First-principles data

Compound; Symmetry; Case; Theory; Remark; Result
alpha-Al2O3; R-3c; Cl on O's site next to Zr on Al's site, charge 0, spin 1, about C1 symmetry, nucleus: Al with 5 O at 1.77 to 2.04 Å and 1 Cl at 2.11 Å, 4.0 Å from the atom with the most spin; r2SCAN on HSE06 geometries; the ground state is unsure; "²⁷Al quadrupolar coupling constant -6.73 MHz; spin density integrated over the atom's Voronoi cell 0.023 electrons"
ligand-exchange pathway from SiH₃F + BH₃ to SiH₄ + BH₂F in the gas phase; -; -; transition-state theory with Eckart tunneling on ωB97M-V//ωB97X-D3(BJ); not checked against measurements; "base-10 logarithm of the limiting high-pressure rate constant k∞ in cm³ molecule⁻¹ s⁻¹ at 100 °C -19.7; base-10 logarithm of the limiting high-pressure rate constant k∞ in cm³ molecule⁻¹ s⁻¹ at 200 °C -18.2; base-10 logarithm of the limiting high-pressure rate constant k∞ in cm³ molecule⁻¹ s⁻¹ at 300 °C -17.2; base-10 logarithm of the limiting high-pressure rate constant k∞ in cm³ molecule⁻¹ s⁻¹ at 400 °C -16.5"
c-BN; -; Mg_B-Mg_B associate, charge 0, spin 1, about C2v symmetry, nucleus: Mg with 4 N at 1.81 to 1.86 Å, part of the defect, 1.86 Å from the atom with the most spin, mean of 2 alike; PBEsol on HSE06 geometries; "probably depends on the cell's size; a mean over unlike nuclei or directions"; "CQ(²⁵Mg) 11.9 MHz; spin density integrated over the atom's Voronoi cell 0.026 electrons"
gaseous SiCpF3; -; name: (cyclopentadienyl)trifluorosilane; G0W0@ωB97X-D3(BJ)//ωB97X-D3(BJ); not checked against measurements; "EB of occupied level 17 (numbered from the HOMO, degenerate levels grouped) 23.1 eV; EB of occupied level 18 (numbered from the HOMO, degenerate levels grouped) 27.2 eV; EB of occupied level 19 (numbered from the HOMO, degenerate levels grouped) 37.6 eV; EB of occupied level 20 (numbered from the HOMO, degenerate levels grouped) 38.3 eV"